Computed values

formula	case	method	remark	result
N dangling bond (backed by two Si) near the interface of Si3N4 on the polar faces of GaN	2.4 Å into the amorphous Si3N4 from interface 2, the N face, (000-1), of GaN against Si3N4, total charge 0, reaction: N• + H2 → N-H + H	r2SCAN+rVV10	one path at one site in one model; the released atom ends up bonded, not free; not checked against measurements	relative energy of the initial state (zero: separated neutral dangling bond and H2 gas molecule) 0.24 eV; energy of the transition state with respect to the neutral dangling bond plus free H2 1.15 eV; reaction energy from isolated reactants to isolated products 0.52 eV
perovskite SrTiO3 with 1 La for Sr and 1 Al for Ti in 4 formula units	lowest arrangement found, (110) film at -2% biaxial strain, space group Pm, pseudocubic axes a ≤ b, single domain at 0 K and fixed strain	r2SCAN+rVV10 with PBEsol's Born charges and ε∞	this method missed its lab check; for one orientation of the dopants; the cell is polar, so this may be a frozen ferroelectric's response; its symmetry isn't settled; omits the quantum motion that keeps real SrTiO3 non-polar	min. principal dielectric constant (static) 40.4; middle eigenvalue of ε_static 70.5; largest principal static dielectric constant 79.3
Ru(CH3)Cl3* + H* -> RuCl3* + CH4* on Ru (0001)	-	optB88-vdW//rev-vdW-DF2	this method puts whole depositions too far uphill	ΔE of reaction with adsorbates at infinite separation 0.41 eV
gas-phase reaction Si(CH2SiMe3)(NMe2)3 → Si(NMe2)3 + CH2SiMe3	-	ωB97M(2)//PBE0-D3(BJ)	-	enthalpy of bond dissociation at 298 K 395.4 kJ mol⁻¹
InGaZnO4 (amorphous, low density, 4.75 g/cm³)	In atom (neighbours O at 2.16, 2.20, 2.34, 2.44 and 2.47 Å; nearest metal Ga at 3.06 Å; 2.06 Å from the defect) with the most spin in its sphere at an O vacancy (charge +1; the missing O was bonded to 1 In and 3 Zn; nearest metals In at 2.1 Å, Zn at 2.1 Å, Zn at 2.4 Å, Zn at 3.0 Å and Zn at 3.1 Å)	LAK on r2SCAN geometries	a learned potential made the glass; it may ionize in a larger cell; this form is never the stable one in HSE06	spin-up minus spin-down s-electron count in the atomic PAW sphere 0.164 electrons; p-orbital spin population in the atom's PAW sphere 0.053 electrons; atomic d spin population ρd within the PAW radius 0.001 electrons
the Ru adatom on Al/Ru-terminated Os2Al3-type Ru2Al3(112)	ideal cut, lowest-energy termination	DFT (r2SCAN)	not checked against measurements; a lower path may exist; uses lower magnetic states in which it wasn't relaxed; this ideal face wouldn't be stable in equilibrium	Vineyard hopping prefactor ν across [-110] 4.9 THz; magnitude of the imaginary mode frequency at the saddle point for the hop across [-110] 1.8 THz
a-SiO2 (4.1 OH/nm²)	reaction O-H* + HfCp(NMe2)3 → O-Hf(C5H5)(NMe2)2* + HNMe2 (HfCp(NMe2)3 = (cyclopentadienyl)tris(dimethylamido)hafnium) at a full inhibitor layer of acetic acid (bound by AcOH + OH* → C2H3O2* + H2O; 3.4 per nm²), 1.45 nm² cell	ωB97M-V//r2SCAN+rVV10	not checked against measurements; an unconfirmed saddle; one patch of a glass that a learned potential made; the slab has a lower form	transition-state level, with the zero of energy at the separated reactants -0.49 eV; ΔE‡ (from the adsorbed state) 0.37 eV; inhibitor-induced shift in transition-state energy (inhibited minus uninhibited surface, each at its best site) 1.22 eV
bare NiSi(010), in the setting Pnma, whose b is the shortest axis	Cl atom (in Cl2Sn; bonded to Sn, and to 2 Ni of the surface) of reacted SnCl4 (split into Cl2Sn (on Ni and Si) and 2 × Cl (on Si)), coverage 0.89 per nm²	RPBE ΔSCF on r2SCAN+rVV10 geometries	its lab check passed, but had no case like this; the thin slab distorts; the surface is metastable, as it has a lower form; other products may be lower	chlorine 2p3/2 electron binding energy below the Fermi level after calibration against a single experimental peak 198.27 eV